First-principles data

compound; symmetry; case; observed; functional; remark; conduction band minimum below the vacuum level [eV]
AgLiCl2(10-10) surface; R-3m, no. 166; 5.4-Å-thick slab; -; HSE03; -; 3.25
InGaNAs(11-20) surface; R3m, no. 160; 3.6-Å-thick slab; -; DFT-r2SCAN; -; 3.78
ordered Sc0.5Al0.5N(10-10) surface; R-3m, no. 166; 4.3-Å-thick slab; -; DFT-PBE; -; 3.04
WMoSe4; Pmmn; sheet, 1 layer; -; PBE+D3(BJ); -; 3.65
sodium thioarsenate(001) surface; I-43m, no. 217; 17.5-Å-thick slab; -; DFT (LDA); -; 4.61
Al5P2As2Sb(010) surface; Imm2, no. 44; 4.0-Å-thick slab; -; DFT-PBEsol; -; 3.72
GaTeCl; Pnnm, no. 58; two-dimensional crystal, 3 layers thick; -; PBE+D3; -; 4.26
monoclinic InGaO3; C2/m; (100) surface, 12.7 Å film; -; DFT-PBEsol; -; 4.94
rock salt magnesium oxide(001) surface; -; 12.6-Å-thick slab; MgO (Fm-3m): electron affinity = 1 eV; DFT-PBEsol; -; 1.56
GeC; P63/mmc; sheet, 2 layers; -; rev-vdW-DF2; -; 4.01
cubic boron nitride(110) surface; -; 12.7-Å-thick slab; BN (cubic, F-43m): electron affinity = -0.3 eV; PBE0@PBE; -; 3.28
GeAsSe; Pnna, no. 52; two-dimensional crystal, 3 layers thick; -; r2SCAN+D3(BJ); -; 3.83
LiSiNO(100) surface; Pca2_1, no. 29; 5.2-Å-thick slab; -; DFT-r2SCAN; -; 2.01
LiCuS(11-20) surface; P6_3/mmc, no. 194; 7.8-Å-thick slab; -; B3LYP; -; 2.52
H2NiO2; P-3m1, no. 164; two-dimensional crystal, 2 layers thick; -; DFT (LDA); -; 1.18
Mo2S3Se; P2/m; sheet, 2 layers; -; PBE+D3(BJ); -; 4.41
Ga2BAs3(11-20) surface; P3m1, no. 156; 7.7-Å-thick slab; -; DFT-PBEsol; -; 4.25
KYS2(11-20) surface; R-3m, no. 166; 10.1-Å-thick slab; -; DFT-HSE06; -; 2.00
wurtzite cadmium selenide(10-10) surface; P6_3mc, no. 186; 3.7-Å-thick slab; CdSe (P63mc): electron affinity = 4.95 eV (approximate value); DFT (LDA); -; 4.09
WSSe; C2/m, no. 12; two-dimensional crystal, 1-layer; -; rev-vdW-DF2; -; 3.83
ordered MoS1.5Te0.5; Cm, no. 8; two-dimensional crystal, 2 layers thick; -; r2SCAN+D3(BJ); doubtful; 5.56
zinc blende titanium carbide(110) surface; -; 11.6-Å-thick slab; -; DFT-PBE; -; 2.98
B1 potassium fluoride(001) surface; -; 5.4-Å-thick slab; -; PBE0@PBE; -; 0.47
Cu2InAlO4; P-3m1; (10-10) surface, 10.6 Å film; -; r2SCAN+rVV10; -; 4.27